Simulation summary

Within r²SCAN, the coincidence interface of Ir(111) with N-terminated wurtzite AlN(000-1) (4:3 supercell match, relative rotation 30°, with the strain (1% and 1%) applied to AlN) (remark: not checked against measurements; an idealized interface) is found to have a work of cleaving inside the Ir, leaving its interfacial layer attached of 5.05 J/m2.
MoNF5* on the Mo/N-terminated β-Mo2N(001) surface was studied in optB88-vdW//rev-vdW-DF2 (remark: the same calculation in rev-vdW-DF2 missed its lab check), where its formation energy ΔEf with respect to solid molybdenum and gaseous HF, NH3 and H2 equals -5.71 eV.
Within transition-state theory on rev-vdW-DF2//r2SCAN+rVV10, the reaction O-H* + HfCp2Me2 → O-Hf(C5H5)2Me* + CH4 (HfCp2Me2 = bis(cyclopentadienyl)dimethylhafnium) on amorphous HfO2 with 6.7 OH per 100 Å² of surface (supercell area 1.19 nm², p_gas = 10 Pa) (remark: not checked against measurements; one patch of a glass that a learned potential made) is found to have an Ea,des of the gaseous product at 250 °C (Arrhenius) of 0.16 eV and a log10 of the first-order rate constant for desorption of the gaseous product in s⁻¹ at 250 °C of 11.4.
Within RPBE, a Co substitutional on Al (Co_Al) in theta-Al2Cu [I4/mcm] (remark: not checked against measurements) is found to have a relaxation volume ΔV_rel of -7.6 Å^3, a m_loc (solute) of 1.0 μ_B, a ΔM_tot (defective minus pristine cell) of 1.0 μ_B, a biaxial strain coefficient of the formation energy, (001) plane, tensile strain positive of 8 meV/% and a formation energy change per unit tensile strain under [100] uniaxial stress of 3 meV/%.
An O atom (bonded to 3 In and 1 Zn; 2.89 Å from the defect) at an O vacancy (charge +2; the missing O was bonded to 2 In and 2 Zn; nearest metals In at 2.4 Å, Zn at 2.4 Å, In at 2.4 Å, Zn at 2.5 Å and Zn at 3.2 Å) in amorphous InGaZnO4 (cooled at 270 K/ps) was studied in r²SCAN (remark: such values missed their lab check; a learned potential made the glass), where its ¹⁷O quadrupolar coupling constant C_Q equals 3.57 MHz and its quadrupolar asymmetry parameter ηQ equals 0.68.
The IDB* inversion domain boundary on (10-10) in CdS [P6_3mc] (with lateral offset from the ideal structure, compressive in-plane strain of 2% along both axes) was studied in r²SCAN, where its dilatation normal to the fault plane equals 0.099 Å.
(cyclopentadienyl)tris(dimethylamido)hafnium adsorbed on a full inhibitor layer of N,N-dimethylaniline (bound by PhNMe2 → C8H10N* + ½ H2; 2.0 per nm²) on clean W(110) surface (1.48 nm² supercell) was studied in transition-state theory on r2SCAN+rVV10 (remark: not checked against measurements; with estimated vibrations), where its Arrhenius desorption activation energy of the intact molecule at 250 °C equals 0.82 eV, its lg(A/s⁻¹) for desorption of the undissociated molecule, T = 250 °C equals 19.1, its log10 of the first-order rate constant for molecular desorption in s⁻¹ at 150 °C equals 9.3, its log10 of the first-order rate constant for molecular desorption in s⁻¹ at 250 °C equals 11.2 and its log10 of the first-order rate constant for molecular desorption in s⁻¹ at 350 °C equals 12.4.
Within transition-state theory on r2SCAN+rVV10, the reaction Si-CH3 + HBr → Si-Br + CH4 of one molecule with one Si-CH3 bond in amorphous carbon-doped silicon oxide (SiCOH) with a methyl/Si molar ratio of two thirds (represented by Si27C18O45H54) (scission of a representative 1.83 Å bond, with 3 O and 1 C around the attacked silicon and 3 H and 1 Si around the leaving carbon, whose other bonds lie 109°, 110° and 113° from it) (remark: not checked against measurements; the glass is a bond-switching model; other bonds change too; no tunnelling or back reaction) is found to have a decadic logarithm of the kinetic prefactor in s⁻¹ with the zero-point vibrational term at 900 °C of 12.0.
Within r²SCAN, the O-site N dopant in a-In2O3 (charge -1, as a nitride ion, with N bonded to In at 2.13 Å, In at 2.15 Å, In at 2.15 Å, In at 2.35 Å) (remark: a learned potential made the glass) is found to have a harmonic frequency of the defect's highest localized mode with the host clamped of 603 cm-1 and a Bader charge of that N of -1.53 e.
a 4-atom gold nucleus on the clean GaAs(110) surface (lowest-energy geometry found, no chemical reaction with the support) was studied in HSE06+D3(BJ)//r2SCAN+rVV10 (remark: the same calculation in r2SCAN+rVV10 missed its lab check; the flat form isn't level), where its binding energy per atom relative to isolated adatoms (positive = bound) equals 0.59 eV, its per-atom atomization energy of the supported cluster, to free atoms and the bare surface equals 2.85 eV and its energy required to break up into separate 2- and 2-atom clusters on the surface equals 0.36 eV.
Within transition-state theory on r2SCAN on r2SCAN+rVV10 geometries, one Kr atom in amorphous Si2N2O (remark: not checked against measurements; a learned potential made the glass; uncertain by an order of magnitude or more; a real film may be far more permeable) is found to have a log₁₀[P/(mol m⁻¹ s⁻¹ Pa⁻¹)] for the dilute gas at 25 °C, 5-cell median of -130.1, a log₁₀[P/(mol m⁻¹ s⁻¹ Pa⁻¹)] for the dilute gas at 200 °C, 5-cell median of -87.4, a log₁₀[P/(mol m⁻¹ s⁻¹ Pa⁻¹)] for the dilute gas at 400 °C, 5-cell median of -65.8 and a log₁₀[P/(mol m⁻¹ s⁻¹ Pa⁻¹)] for the dilute gas at 900 °C, 5-cell median of -44.0.
Within LAK on r2SCAN geometries, an O atom (bonded to 4 In; to 3 In without the defect; 3.88 Å from the defect) at an O vacancy (charge +2; the missing O was bonded to 4 In; nearest metals In at 2.3 Å, In at 2.4 Å, In at 2.4 Å, In at 2.8 Å and In at 3.4 Å) in amorphous InGaZnO_x (In/Ga/Zn molar ratio 10/1/1) (remark: such values missed their lab check; a learned potential made the glass) is found to have a ¹⁷O quadrupolar coupling constant C_Q of 2.95 MHz.